RPBE on r2SCAN geometries predicts that Co migration by the vacancy mechanism in Ni3Si (space group Pm-3m) (on Ni's site, paired with a vacancy of Ni, rich limits set by the pure elements or spontaneous vacancies, ignoring other compounds) (remark: the same calculation in r2SCAN missed its lab check; an upper bound; diffusion in real samples may be far faster) has an activation energy of diffusion with equilibrium vacancies (Ni-rich) of 2.40 eV and an activation energy of diffusion with equilibrium vacancies (Si-rich) of 1.83 eV.
r2SCAN-D4/SMD//B3LYP-D4 predicts that the Si–O bond cleavage of Si(CH2Cl)(CH3)2–OSiH3 by the F⁻ anion in aqueous solution (cluster model of a silylated oxide or low-k dielectric film) (with 3 extra explicit water molecules and 1 M etchant, via an associative route) (remark: this method missed its lab check) has a Gibbs energy of the reactant complex relative to the separated reactants (25 °C) of 32.6 kJ/mol, a Gibbs energy of the first transition state relative to the separated reactants (Si-F forms, 25 °C) of 80.4 kJ/mol, a Gibbs energy of the intermediate relative to the separated reactants (adduct, 25 °C) of 67.1 kJ/mol, a Gibbs energy of the second transition state relative to the separated reactants (Si-O breaks, 25 °C) of 78.3 kJ/mol and a Gibbs energy of the product complex relative to the separated reactants (25 °C) of 58.0 kJ/mol.
DFT (r2SCAN) gives an O atom (bonded to 2 In and 1 Ga; to 3 In and 1 Ga without the defect; 2.12 Å from the defect) at an O vacancy (charge +2; the missing O was bonded to 2 In, 1 Ga and 1 Zn; nearest metals In at 2.4 Å, In at 2.5 Å, Ga at 2.6 Å, Zn at 2.9 Å and Zn at 3.0 Å) in amorphous In-Ga-Zn oxide (In:Ga:Zn = 3:2:1) (remark: not checked against measurements; a learned potential made the glass; without the cell's charged background, about 0.2 eV higher per unit of positive charge; with the core hole its sign may differ) an initial-state O 1s binding-energy shift (relative to its element's mean in the defect-free film) of 0.08 eV and an initial-state O 1s binding-energy shift (relative to the same atom without the defect) of -0.23 eV.
DFT (r2SCAN) gives Ru_i diffusion in Ta4N3 (space group I4/mmm, #139) (vacancy-ordered rock-salt structure) a Bader charge of Ru (at the transition state) of -1.41 e, a magnetic moment of Ru (at the transition state) of 0 μB, a relaxation volume (at the transition state) of 22.5 Å³, a shortest Ru-Ta distance (at the transition state) of 2.32 Å and a shortest Ru-N distance (at the transition state) of 2.86 Å.
ωB97M-V//ωB97X-D3(BJ) predicts that the reactant complex of the gas-phase protolysis Pt(CH3)(cod)(OH) + H2O → Pt(cod)(OH)2 + CH4 (singlet; cod: 1,5-cyclooctadiene) (remark: not checked against measurements) has an enthalpy at 298 K relative to the separated reactants of -39.9 kJ/mol.
harmonic transition-state theory on optB88-vdW//rev-vdW-DF2 predicts that N2H4* → 2 NH2* on N(CH3)2-precovered Mo(321) (3.6 N(CH3)2/nm²) (slab area 1.11 × 10⁻¹⁴ cm² per cell) (remark: the same calculation in rev-vdW-DF2 missed its lab check on clean surfaces' barriers) has a log10 of the forward rate constant in s⁻¹ (200 °C) of 10.4, a log10 of the forward rate constant in s⁻¹ (300 °C) of 11.0, a log10 of the forward rate constant in s⁻¹ (400 °C) of 11.4 and a log10 of the backward rate constant in s⁻¹ (300 °C, per site at unit coverages) of -17.1.
LAK on r2SCAN geometries gives Si (Fd-3m) doped with 0.463 at.% substitutional N (2.3×10²⁰ cm⁻³) (periodic doping, neutral charge state, lattice vectors held at pristine r2SCAN values, 3m symmetry at the dopant, SOC off) (remark: not checked against measurements; another form is close in energy, and other methods may prefer it; one dopant per cell can't show mixed charge states) a number of free carriers per dopant in the host's bands of 0.00.
HSE06//r2SCAN+rVV10 gives Ge(100)-(2×1)-H with H–Ge–Ge–H dimers, after uptake of 12.5 O per nm² (periodic surface cell, 1.28 nm² in area) (remark: a rebuilt layer, which a real surface needn't reach; r2SCAN+rVV10 missed its lab check on level shifts) a highest occupied level of the slab's upper half (relative to vacuum) of -6.85 eV and a lowest unoccupied level of the slab's upper half (relative to vacuum) of -5.20 eV.
r2SCAN on HSE06 geometries predicts that C on O's site next to Nb on Hf's site in monoclinic HfO2 (space group P21/c) (charge 0, spin 1/2, on the O site with 4 Hf at a mean 2.20 Å, about C1 symmetry, nucleus: C with 1 Nb at 2.00 Å and 3 Hf at 2.26 to 2.37 Å, part of the defect and with the most spin) (remark: this charge is never the stable one) has a net spin on the atom (in its Voronoi cell) of 0.680 electrons.
hybrid DFT (HSE06) predicts that N on O's site next to Zr on La's site in hexagonal La2O3 (space group P-3m1) (charge +1, spin 1/2, on the O site with 6 La at a mean 2.73 Å, about C1 symmetry, nucleus: La with 6 O at 2.36 to 2.81 Å and 1 N at 2.64 Å, 2.64 Å from the atom with the most spin) (remark: this charge is never the stable one; the isotropic part lacks core polarization) has an isotropic ¹³⁹La hyperfine coupling a of 140 MHz and an axial ¹³⁹La hyperfine coupling b (A∥ = a + 2b) of 41.1 MHz.
HSE06-D3(BJ)//r2SCAN+rVV10 predicts that the etch step *AsH2 + *AsH → *As + AsH3(g) (AsH3 forming from AsH2 and a neighbouring AsH; once the site has reacted with 3 HF) on (110) face of GaAs with no preadsorbed species (simulation box with 1.35 nm² in-plane area) (remark: its k-points omit Γ, so the gap may be too wide; the initial surface may have a lower form; the reference surface relaxed to a lower form) has a calculated gap of the thin slab with its surface states (before the step) of 2.13 eV, a highest occupied level of the slab (before the step, relative to vacuum) of -5.53 eV and a lowest unoccupied level of the slab (before the step, relative to vacuum) of -3.40 eV.
DFT (r2SCAN) gives a Zn atom (bonded to 4 O; 2.41 Å from the defect) at interstitial H (charge -1; as H on metal; nearest metals Zn at 1.6 Å, In at 1.9 Å, Zn at 2.4 Å, Zn at 3.1 Å and Zn at 3.4 Å) in amorphous In-Zn oxide (In:Zn = 1:3) (remark: not checked against measurements; a learned potential made the glass; usually not the lowest form at this charge; without the cell's charged background, about 0.2 eV higher per unit of positive charge; with the core hole its sign may differ) an initial-state Zn 1s binding-energy shift (relative to its element's mean in the defect-free film) of 0.03 eV and an initial-state Zn 1s binding-energy shift (relative to the same atom without the defect) of 0.13 eV.
rev-vdW-DF2 gives SiHI2 on the Si-terminated (112) surface of tetragonal MoSi2 bearing 1.8 C6H6 species per nm² (slab area 1.65 × 10⁻¹⁴ cm² per cell) a shortest bond from adsorbate Si to surface Si of 2.38 Å, a I-Si bond length within the adsorbate of 2.51 Å and a Si-H bond length within the adsorbate of 1.50 Å.
HISS gives a V_O–H complex near the a-HfO2/1L-MoS2 interface (1.1 Å deep in a-HfO2, measured from interface 1) (remark: one site in one model; the defect moves or rebonds away from this site; a lower structure may be missing; the passivant doesn't stay bonded at the defect; includes a wider rearrangement of the stack; not checked against measurements) a passivation reaction energy (negative if exothermic) exchanging atoms with H2 molecules (Fermi level at mid-gap of monolayer MoS2) of -1.38 eV.
DD-PBE0 on HSE06 geometries predicts that the Cl_O-Vac_O associate in monoclinic ZrO2 (charge 0, spin 1/2, on the O site with 3 Zr at a mean 2.09 Å and the O site with 3 Zr at a mean 2.09 Å, about C1 symmetry, nucleus: Zr with 5 O at 2.11 to 2.34 Å and 1 Cl at 2.42 Å, with the most spin) has a net spin on the atom (in its Voronoi cell) of 0.478 electrons.
optB88-vdW on rev-vdW-DF2 geometries predicts that an ordered monolayer of C6H6O (R-OH → RO* + ½ H2, R = phenyl) on adsorbate-free Pt(111) surface (coverage 3.75 molecules nm⁻², 1 per surface cell) (remark: this kind of calculation missed its lab check; such changes were mostly too negative; noisy by about 0.05 eV) has a change in work function on coating of -1.95 eV.